DFT results

* PH₄I [No. 129], Mo-for-P substitution, 1 in 8: DSH calculated widest gap in the density of states around EF 3.913 eV, calculated electronic gap between occupied and empty levels 3.913 eV, net spin magnetisation per cell 1 Bohr magnetons, maximum spin magnetic moment on a single atom 1.103 Bohr magnetons
* zincblende GaAs: LAK calculated widest gap in the density of states around EF 1.024 eV, calculated electronic gap between occupied and empty levels 1.024 eV; vs experiment: band gap = 1.43 eV (zincblende)